Calculations on Co₅Ni₇ [Cmmm] with r2SCAN yield a maximum local magnetic moment of 2.03 μB, a saturation magnetisation μ_0M_s of 1.31 T, a magnitude of the spin polarization at the Fermi level of 67 % and a ferromagnetic stabilization energy relative to the lowest competing magnetic order of 82 meV per magnetic atom. Calculations on Sr₂TmInSe₅ [Cmc2₁] with r²SCAN+rVV10 yield a formation energy of -1.88 eV atom⁻¹. Calculations on RbScSe₂ [R3̄m] with r²SCAN+rVV10 yield a G-modulus of 28 GPa and an E-modulus of 71 GPa. Calculations on K₂Mg₃SnP₄ [C222] with HSE06 yield a calculated smallest direct gap of 2.14 eV, a calculated E_gap with SO coupling of 1.82 eV, a volumetric mass density of 2.51 g cm⁻³ and a formation energy with respect to competing phases of 31 meV/atom. With G0W0 with the Bethe-Salpeter equation (from r²SCAN), we obtain for Ba3MgTa2O9 [P-3m1] (remark: estimated for the indirect exciton, with the direct one at 4.91 eV) a calculated optical bandgap at the G0W0/BSE level of 4.66 eV. With r²SCAN+U, we obtain for V_O× in MnSiO₃ [C2/c] (O-rich regime) a defect formation energy of 5.80 eV. Calculations on Oᵢ in Ag₂AlBS₄ [I4̄] with the study of a defect (r²SCAN, against HSE06's band edges) yield a defect formation energy at mid-gap under the most favorable growth conditions of 2.34 eV and an energy to form the interstitial from its elemental reservoir at a mid-gap Fermi level of -1.22 eV. With r2SCAN, we obtain for In₆S₇ [P2₁/m] a volumetric mass density of 4.98 g cm⁻³, a formation energy with respect to competing phases of 23 meV/atom and an E_coh of 3.39 eV atom⁻¹. With HSE06, we obtain for TlCuHfS₃ [Cmcm] an average volume per atom of 21.8 Å³ per atom. With r²SCAN+rVV10, we obtain for WB₂₆N₂₇ [Cm] a bulk modulus K of 138 GPa. With r2SCAN, we obtain for the (010) face of Zr₂NbC₂ [C2/m] an energy of hydrogen adsorption with the regularized-restored SCAN (r²SCAN) functional of -1.11 eV, a ΔE_ads(OH) at the r²SCAN level of -2.575 eV and an E_ads(H) − E_ads(OH) (r²SCAN) of 1.47 eV. With r2SCAN, we obtain for Zn₁₅Hf₁₆WO₄₈ [P1] an average volume per atom of 11.8 Å³ per atom. With r²SCAN+rVV10, we obtain for MoGa31Sb8As24 [Cm] a formation energy of -0.31 eV atom⁻¹. With HSE06, we obtain for Rb2Pb2Se3 [C2/c] a calculated bandgap of 1.41 eV. With r²SCAN+rVV10, we obtain for Ba3LaV3O12 [Cm] a magnetic moment per atom of 0.00 μ_B/atom. Calculations on Na₂AgAl₃(P₂S₆)₃ [C2] with r²SCAN+rVV10 yield an average volume per atom of 20.6 Å³ per atom. Calculations on Ti₂NiAl₃ [P6₃/mmc] with r2SCAN yield an average volume per atom of 14.8 Å³ per atom. Calculations on the (001) surface of Mn5B3 [I4/mcm] with r2SCAN yield a surface energy per unit area of 2.38 J m⁻². Calculations on the (110) surface of Mg4TiN4 [Cmcm] with G0W0 from r²SCAN, with the vacuum from r²SCAN yield a G₀W₀ ionization energy (IE) of the lowest-energy facet of 4.66 eV and an electron affinity χ of the lowest-energy surface from G_0W_0 of 1.19 eV. Calculations on Pr₂Co₂Al [Immm] with PBEsol yield a G-modulus of 24 GPa and an E-modulus of 66 GPa. Calculations on Vac_O× in Zn₂VO₄ [P4₁22] with r2SCAN yield a total magnetic moment change ΔM upon vacancy formation of 2 μB. Calculations on NaLiBi [Pmmn] with r²SCAN+rVV10 yield a bulk modulus K of 28 GPa. With HSE06, we obtain for SrMgO₂ [P3₁21] a calculated smallest direct gap of 4.94 eV and a calculated E_gap with SO coupling of 4.79 eV. Calculations on BiTeS [P2₁/c] with HSE06 yield a calculated bandgap of 0.19 eV. With r2SCAN, we obtain for scheelite-type SrMoO₄ [I4₁/a] a G-modulus of 36 GPa and an E-modulus of 92 GPa. Experimentally, it has a shear modulus of 33 GPa and a Young's modulus of 87 GPa. Calculations on the (210) face of Mg₃HgO₄ [Pmn2₁] with r2SCAN yield a surface energy per unit area of 1.16 J m⁻². Calculations on the (001) face of WSi [P4/nmm] (sites: 1) with RPA, on RPBE's structures yield a ΔE_C* (RPA) of 1.33 eV, a ΔE_O* (RPA) of -0.35 eV and a RPA adsorption energy difference ΔE_C* − ΔE_O* of 1.68 eV. Calculations on the (110) face of Fe₅Zn₄ [I4/mmm] with r2SCAN yield a WF of 4.16 eV. With r2SCAN, we obtain for GaAlO₃ [Pna2₁] an average volume per atom of 9.6 Å³ per atom. Calculations on ScRhSb [F4̄3m] with r2SCAN yield an average volume per atom of 20.7 Å³ per atom. Calculations on C_Se in W₃MoSe₈ [P6̄m2] with the study of a defect (r²SCAN+rVV10, against HSE06's band edges) yield a defect formation energy at mid-gap under the most favorable growth conditions of 2.46 eV. Calculations on Ir₂NiSi [I4/mcm] with r2SCAN yield a maximum local magnetic moment of 0.40 μB, a saturation magnetisation μ_0M_s of 0.12 T, a magnitude of the spin polarization at the Fermi level of 16 % and a ferromagnetic stabilization energy relative to the lowest competing magnetic order of 6 meV per magnetic atom.